First-principles data

[r2SCAN meta-GGA] KMgSb (space group P4/nmm, No. 129): incompressibility = 25 GPa
[r2SCAN meta-GGA] alpha-NbO2 (space group I41/a): enthalpy of formation = -2.79 eV/atom [measured: formation enthalpy = -796.2 kJ/mol, or -2.751 eV/atom (298 K)]